{"formula": "B2CrV", "sg": "Cm", "xc": "GGA-PBEsol", "ΔHf [eV/atom]": -0.74}
{"formula": "Co2Ir3Mo", "sg": "P-6m2", "xc": "PET-OMat-S (machine-learned potential)", "ΔHf [eV/atom]": -0.06}
{"formula": "CNb2O2", "sg": "R-3m", "xc": "vdW-DF-cx", "remark": "doubtful: it includes the strain energy of another functional's geometry", "ΔHf [eV/atom]": -1.86}
{"formula": "OScSi", "sg": "R-3m", "xc": "MACE-MPA-0 (machine-learned potential)", "ΔHf [eV/atom]": -2.15}
{"formula": "GeSn11", "sg": "P31m", "xc": "revTPSS", "remark": "doubtful: it includes the strain energy of another functional's geometry", "ΔHf [eV/atom]": 0.02}
{"formula": "Hf5As4", "sg": "I4/m", "xc": "HSE", "remark": "doubtful: it includes the strain energy of another functional's geometry", "ΔHf [eV/atom]": -0.89}
{"formula": "As3Sc2Y", "sg": "I4/mmm", "xc": "HSE", "remark": "doubtful: it includes the strain energy of another functional's geometry", "ΔHf [eV/atom]": -1.65}
{"formula": "AgAlSe2", "sg": "Pna21", "xc": "GGA-PBEsol", "ΔHf [eV/atom]": -0.57}